DFT results

Formula, Symmetry, Case, Theory, Remark, Result
ZnSnO3, C2/m, +2% uniaxial strain along [010], DFT (PBEsol), -, volume 12.4 Å³/atom
ScRh6C2S2, Pm, +2% biaxial strain in the (100) plane, DFT (PBE), -, volume 14.0 Å³/atom
rhombohedral Pb3P2O8, -, (11-20) in-plane biaxial strain of +3%, rev-vdW-DF2, -, "energy relative to the unstrained cell 4.222 meV/atom; mean in-plane stress, positive in tension 1.758 GPa"
GeSiS4, "P-4m2, #115", -, SevenNet-l3i5+D3(BJ) (machine-learned potential), -, shear modulus (Hill average) 15.89 GPa; Young's modulus (Hill average) 40.02 GPa; elastic constant C11 135.5 GPa; elastic constant C12 -2.70 GPa; elastic constant C13 10.97 GPa; elastic constant C33 20.00 GPa
cubic calcium hafnium oxide, -, pressure: 1.5 GPa, DFT (r2SCAN), doubtful, lattice constant a 4.058 Å; mean distance to the nearest neighbour 2.197 Å; mean distance from the Hf site to its 6 nearest neighbours 2.029 Å
NiY2SiO6, "P4/mmm, #123", -, DFT (PBE), -, magnetic moment 0.06 μB/atom
NbNO, "C2/m, #12", -, DFT (PBEsol), -, shortest distance from Nb to another atom 1.886 Å
VMnSr2O6, "P4/mmm, #123", -, DFT (PBE), -, density of states within about 0.2 eV of the Fermi level 0.212 states/eV per atom; spin polarisation near the Fermi level -26.69 %; largest spin moment on one atom 2.559 μB